{"formula": "lanthanum copper oxide LaCu₂O₄", "sg": "C2/c", "xc": "hybrid DFT (HSE06)", "calculated bandgap [eV]": 2.08}
{"formula": "MgAlGeN₃", "sg": "P6₁", "xc": "DFT (r2SCAN)", "calculated bandgap [eV]": 3.32}
{"formula": "Sr2AlSbO5", "sg": "Pc", "xc": "DFT (r2SCAN)", "calculated bandgap [eV]": 3.91}
{"formula": "rhodium vanadium germanide Rh₂VGe", "sg": "I4/mmm", "xc": "DFT (r2SCAN)", "calculated bandgap [eV]": 0.00}